Task: estimate the Stillinger-Weber (force field) result for HgZn3S2Te2 (P3m1) (remark: without LO-TO splitting).
Answer: ω_max(Γ) 418 cm⁻¹

Q: What does GFN1-xTB (tight binding) give for W2Mo2S7Se (No. 6) (remark: doubtful: it relaxed to a cell whose proportions differ from the given one's by over 8%)?
A: The directional harmonic mean hole mass ⟨1/mh*⟩⁻¹ is 0.867 mₑ, the isotropic shear modulus μ (Hill approximation) is 31.30 GPa, the Young's modulus E in the Hill approximation is 79.36 GPa and the Poisson's ratio from the Hill-averaged bulk and shear moduli is 0.268.

Task: estimate the GGA-PBEsol result for Ge2HfSnO6 (No. 123).
Answer: V/N 13 Å3/atom

Q: What does r2SCAN meta-GGA give for In3GaSe4 (No. 121)?
A: The lowest zone-centre optic mode frequency (negative when imaginary) is -42.33 cm⁻¹.